compound  symmetry  system  method  remark  result
triclinic Ga4P3Sb  P1, no. 1  Sb-site As, on 1 of 4 sublattice sites  HSE  -  theoretical widest gap near the Fermi level 1.338 eV; theoretical gap between filled and empty levels 1.338 eV
monoclinic SSeZn2  Pm, no. 6  S-site Sb (site 1 of 3), on 1 of 6 sublattice sites  HSE  -  theoretical gap between filled and empty levels 0.000 eV
orthorhombic NbNiSi  Pnma, no. 62  (001) face, film 7.0 angstroms in thickness  r²SCAN  -  density of states within about 0.2 eV of the Fermi level 0.917 states/eV per atom
Ta2TiSi3C6  P3m1  neutral Si vacancy (site 1 of 3), 36-atom cell, from the pure elements  SG4  doubtful: it includes the strain energy of another functional's geometry  defect formation energy 6.15 eV
monoclinic Hf3S2Se6Ta  P2/m, no. 10  neutral Hf-site vacancy (next to 4 S and 2 Se), supercell size: 36 atoms  DFT-LDA  doubtful: the cell, or its vacuum, may be too small for this result  density of states within about 0.4 eV of the Fermi level 0.207 states/eV per atom
Co2NiAgAl4  Cmmm  neutral Al-on-Ni antisite, 32-atom cell, from the pure elements  TM  doubtful: it includes the strain energy of another functional's geometry  defect formation energy 1.78 eV
trigonal C2N3V2W3  P3m1, no. 156  W-site Mo (site 3 of 3), on 1 of 12 sublattice sites  r2SCAN+SOC  -  density of states within about 0.4 eV of the Fermi level 0.231 states/eV per atom
tetragonal Co7Mn3  P4/mmm, no. 123  -  GGA-PBEsol  not the ground state; doubtful  volume 10.2 Å³/atom